We ran harmonic transition-state theory on optB88-vdW//rev-vdW-DF2 on the reaction Ni(Me-amd)2* + H* → Ni(Me-amd)* + HMe-amd* on Ni/Si-terminated NiSi(111) precovered with 2.6 H per nm² (1.54 nm² cell, HMe-amd: N,N'-dimethylacetamidine, Me-amd: N,N'-dimethylacetamidinate) (remark: the same calculation in rev-vdW-DF2 missed its lab check on clean surfaces' barriers; the layer rearranges into a higher form than its reference, and a lower one may exist; may be too fast, as any rise to the separated fragments isn't counted) and found that its log10 of the forward rate constant in site⁻¹ s⁻¹ at 200 °C and unit coverages is 0.6, its log10 of the forward rate constant in site⁻¹ s⁻¹ at 300 °C and unit coverages is 2.8 and its log10 of the forward rate constant in site⁻¹ s⁻¹ at 400 °C and unit coverages is 4.4.
When a C atom (in C6H7N; bonded to H and 2 C; one of 5 alike) of reacted aniline (bonded to the surface, from which H2S came loose) on cubic (zinc-blende) ZnS(110) with a 1:1 H2S:top-layer Zn ratio, one third of the H2S split to SH + H (0.82 nm⁻² coverage) is calculated with r2SCAN+rVV10 (remark: the surface is metastable, as it has a lower form; other products may be lower), the bond length d(C-H) is 1.08 Å, the C–C bond length is 1.39 Å and the z coordinate relative to the highest non-hydrogen atom of the slab without adsorbate is 1.7 Å.
When inward diffusion of B at the Si-terminated C49-TiSi2(021) surface (axes a < c < b, 1.2 B atoms/nm², from its most stable site on the surface to that up to 2.37 Å deep) is calculated with r2SCAN+rVV10 on rescaled rev-vdW-DF2 geometries (remark: not checked against measurements; the real surface would probably be partly covered by its own adatoms; the saddle leads to a state with a displaced host atom), the zero-point-exclusive overall barrier height is 1.57 eV.
We ran r2SCAN on wurtzite CdS (P6₃mc) containing 1.2×10²¹ cm⁻³ of Al on the Cd site (6.25% substitution) (neutral dopants in a periodic supercell, lattice constants fixed at the undoped r2SCAN+rVV10 values, without SOC) (remark: the same calculation in HSE06 missed its lab check) and found that its calculated energy gap change due to doping, between the band edges of host character is -0.085 eV.
When a surface Hf atom (bonded to 5 O and F, and to F of the adsorbate; 3.4 Å below the adsorbate-free surface's top heavy atom) beside intact adsorbed CHF3 on amorphous HfO2 surface at a coverage of 6.7 F atoms per nm² (0.84 nm⁻² coverage) is calculated with HSE06 ΔSCF on r2SCAN+rVV10 geometries (remark: its lab check passed, but had no case like this; one small patch, and a learned potential made the glass; the surface is metastable, as it has a lower form; its calibration, in a metal, may not carry over; less sure for a transition metal in a compound), the BE(Hf 4f7/2) relative to E_vac of the surface prior to adsorption (single-line experimental calibration) is 22.67 eV.
When the etch step (*N)2SiF2 + HCl(g) → (*N)SiClF2 + *NH (HCl breaking the Si-N back bond; once the site has reacted with 1 HF) on β-Si3N4(10-10) with a mixed termination of 4.5 NH2 nm⁻² and 4.5 NH nm⁻² (computational cell spanning 1.32 nm² in the surface plane) is calculated with RPBE//r2SCAN+rVV10 (remark: r2SCAN+rVV10 missed its lab check on barriers; a higher saddle may lie on the way; the saddle covers only a later part of the step; the saddle covers only part of the step), the backward barrier is 1.43 eV.
We ran HSE06 (partly with r2SCAN force constants) + T-matrix on an arsenic atom occupying an oxygen lattice site in periclase (magnesium monoxide) (in the q = -1 charge state) (remark: not checked against measurements; the defect's scattering is probably a little low; a charged defect's resonance can depend on the cell's size) and found that its lowest resonant phonon-scattering frequency, sharp or broad, from the scattering phase shifts is 4.6 THz.
When an interstitial Sn atom in Si-rich hydrogenated amorphous silicon nitride (a-SiN:H) containing 13 at.% H (charge state +1, EF at midgap, averaged over the lowest-energy site of each cell) is calculated with DD-PBE0 on r2SCAN geometries (remark: not checked against measurements; the glass is a bond-switching model), the solution energy referenced to the isolated Sn atom is -0.44 eV.